First-principles data

With ωB97M-V with measured sublimation enthalpies, we obtain for the reaction Rh(EtCp)(CO)2(g) + 16 H2O(g) → Rh(s) + 9 CO2(g) + 41/2 H2(g) (remark: this method missed its lab check) a reaction enthalpy at 298 K of 5.68 eV.

With optB88-vdW//r2SCAN+rVV10, we obtain for the reaction RuCpEt(CO)2 → Ru(C5H5)(CO)2* + Et* (RuCpEt(CO)2 = dicarbonyl(cyclopentadienyl)(ethyl)ruthenium) on native copper oxide modeled as Cu2O(100) with 5.6 bridging OH nm⁻² (1.43 nm² supercell) (remark: r2SCAN+rVV10 missed its lab check on barriers; the saddle covers only part of the step) an activation barrier (from the adsorbed state) of 1.31 eV and a transition-state energy (relative to the separated reactants) of 0.45 eV.

Calculations on the band of the Si-H stretch of SiH2 bonded to Cl and Ge (2 modes per cell) at the reacting site after the step SiH2Cl2(g) → SiH2Cl* + Cl* (at neighbouring atoms of two dimers in one row (bare Ge and bare Ge)) on Si(001)-(2×1):H surface (termination intact outside the sites involved) (cell area 2.4 nm²) with rev-vdW-DF2 (remark: the product may have lower forms) yield a harmonic wavenumber (intensity-weighted mean) of 2123 cm-1.

Calculations on F-covered Ir(111) at a coverage of 5.2 F atoms/nm², starting from the clean surface (0.76 nm² surface cell) with rev-vdW-DF2//r2SCAN+rVV10 (remark: r2SCAN+rVV10 missed its lab check on level shifts) yield a work function of 7.15 eV and a change in work function from the unmodified surface of 1.38 eV.

Calculations on H_i in low-density a-InGaZnO4 (ρ = 4.75 g/cm³) (168-atom model no. 3) with HSE06 + transition-state theory with r2SCAN prefactors (remark: a learned potential made the glass; the activation energy is too high, to judge by measurements) yield a log10 of the defect's diffusivity in cm²/s (charge +1, at 100 °C) of -23.4, a log10 of the defect's diffusivity in cm²/s (charge +1, at 200 °C) of -18.8, a log10 of the defect's diffusivity in cm²/s (charge +1, at 300 °C) of -15.8 and a log10 of the defect's diffusivity in cm²/s (charge +1, at 400 °C) of -13.6.

With DFT (r2SCAN), we obtain for an O atom (neighbours Ga at 1.82 Å (which has 4 O), Zn at 1.90 Å (4 O), In at 2.16 Å (5 O); 2.71 Å from the defect) at interstitial H (charge -1; as H on metal; nearest metals Zn at 1.7 Å, Zn at 1.7 Å, Ga at 2.8 Å, Zn at 3.0 Å and In at 3.1 Å) in amorphous In-Ga-Zn oxide (In:Ga:Zn = 5:1:6) (remark: such values missed their lab check; a learned potential made the glass; usually not the lowest form at this charge) a quadrupole coupling C_Q of ¹⁷O of -4.67 MHz and a field-gradient asymmetry η of 0.86.

With scalar-relativistic MP2, we obtain for a pair of neutral O and Cl atoms in vacuum (lowest-energy state found, with respect to the isolated atoms) (remark: not checked against measurements) an interaction energy (0.1 Å apart) of 10138.2 eV, an interaction energy (0.125 Å apart) of 7122.4 eV, an interaction energy (0.15 Å apart) of 5266.7 eV, an interaction energy (0.2 Å apart) of 3142.6 eV, an interaction energy (0.25 Å apart) of 1990.7 eV and an interaction energy (0.3 Å apart) of 1316.4 eV.

With DFT (r2SCAN), we obtain for a hole-induced peroxide defect (self-trapped holes, net charge +2) in amorphous In-Ga-Zn oxide of atomic ratio In:Ga:Zn = 10:1:1 (charge +2, as a peroxide ion, with O bonded to In at 2.32 Å, In at 2.41 Å, In at 2.49 Å, and O bonded to In at 2.19 Å, In at 2.43 Å, In at 2.45 Å) (remark: a learned potential made the glass; the holes would rather be in the valence band) a O-O bond length of 1.500 Å, a highest harmonic wavenumber of the defect's atoms, with the host held of 821 cm-1 and a mean Bader charge of that O of -0.72 e.